Calculated properties

Q: What does PET-OMAD-S (machine-learned potential) give for CsLiMgS2 (I-4m2)?
A: The lowest zone-center optical phonon frequency (negative if imaginary) is 62.90 cm⁻¹.

Task: estimate the optB88-vdW result for a neutral Ru-on-Ti antisite (site 2 of 2) in Ti3WRu4 (R-3m) (32-site supercell).
Answer: electronic DOS in a window of about ±0.4 eV centered on the Fermi energy 0.730 states/eV per atom

Q: What does HSE06 hybrid DFT give for the (001) surface of Y2SnTe4 (C2/m) (20.3 Å film)?
A: The calculated band gap is 1.0 eV.

Q: What does DFT (PBEsol) give for Rh4Ni3Ge (I4/mmm)?
A: The magnetic moment per atom is 0.2 μB per atom.

Task: estimate the PET-OMat-S (machine-learned potential) result for Hf5ZrCo4 (P4/mmm) (remark: without LO-TO splitting).
Answer: highest Γ-point phonon frequency 175 cm⁻¹

Task: estimate the r2SCAN meta-GGA result for Pb substituting for Al (next to 6 Al, 2 Cu and 6 Ru) in Ru5CuAl6 (C2/m) (1 in 12).
Answer: electronic DOS in a window of about ±0.4 eV centered on the Fermi energy 0.448 states/eV per atom

Q: What does PBEsol+DMFT give for CoNi4 (R-3m)?
A: The largest long-lived d-shell local moment in the paramagnetic state is 0.988 μB, the largest instantaneous d-shell magnetic moment is 1.673 μB and the quasiparticle mass renormalisation is 2.312.

Q: What does HSE06 hybrid DFT give for SrCa2PSb (P4mm)?
A: The single-crystal elastic constant C44 is 12.11 GPa, the Hill-averaged Poisson ratio is 0.260, the polycrystalline P-wave velocity is 4.093 km/s, the polycrystalline transverse sound velocity is 2.329 km/s and the θ_D^el is 235.6 K.

Q: What does HSE06 hybrid DFT give for a substitutional Si impurity at the Se site in bismuth oxyselenide (Bi2O2Se) (I4/mmm) (1 out of 5)?
A: The unit-cell edge length a is 3.861 Å, the c-axis lattice parameter is 12.46 Å, the ⟨d_NN⟩ (dopant site, 20-fold coordination) is 3.548 Å and the volume change per atom is 0.960 %.

Q: What does DFT (PBEsol) give for the TlCdSbBr6 (11-20) surface (P312) (3.6 Å thick)?
A: The E_surf is 0.2 J m⁻².

Q: What does r2SCAN meta-GGA give for Hf2IrAl3 (P63/mmc)?
A: The unit-cell edge length a is 5.221 Å and the c-axis lattice parameter is 8.404 Å.

Task: estimate the HSE06 hybrid DFT result for a substitutional As impurity at the Si site in BaRh4Si4 (I4/m) (1 out of 12) (remark: doubtful: it includes the strain energy of another functional's geometry).
Answer: substitutional energy 0.5 eV

Task: estimate the DFT (PBEsol) result for a thin film exposing the (100) face of Co2PtSi2 (thickness t ≈ 13 Å (ordered-cell indices)).
Answer: electronic DOS in a window of about ±0.2 eV centered on the Fermi energy 0.745 states/eV per atom

Task: estimate the DFT-LDA result for the Ta5Mo3 (010) surface (C2/m) (8.0 Å thick).
Answer: calculated band gap 0.0 eV

Q: What does DFT (PBEsol) give for a substitutional Li impurity at the Pt site in a sheet of PtTeSe4 (12.5% Li substitution)?
A: The electronic DOS in a window of about ±0.4 eV centered on the Fermi energy is 0.342 states/eV per atom.

Task: estimate the MS1 result for the (110) surface of MgBeSe2 (I-42d) (10.0 Å film).
Answer: CBM depth below vacuum 2.8 eV